compound, symmetry, system, functional, remark, result
gallium nitride, -, "interstitial In (In_i) diffusion, 3+ charge state", hybrid DFT (HSE06), "In r2SCAN a form with the displaced host atom further from the guest, or the host further rearranged, lies up to 0.3 eV below the lowest compact form", migration barrier (within the (0 0 1) plane) 1.07 eV
Bi2NiMnO6, P21/c, "(10-1) surface, ending in half a plane of O over half a plane of O, O, Bi2NiMn, O, 2 O, 2 O and O", r²SCAN+U, -, outer atoms move out from slab middle (O) -0.20 Å